DFT results

Within rVV10, beta-V2O5 (P21/m) (-1.2% uniaxial strain along [100]) is found to have an E<sub>strain</sub> of 0.819 meV atom⁻¹ and an applied uniaxial stress (σ > 0 for tension) of -1.909 GPa.
AsBiO<sub>6</sub>Sr (P312, No. 149) ((0001) in-plane biaxial strain of +2.4%) was studied in GGA-PBEsol, where its E<sub>strain</sub> equals 13.26 meV atom⁻¹ and its mean biaxial stress (tension positive) equals 6.108 GPa.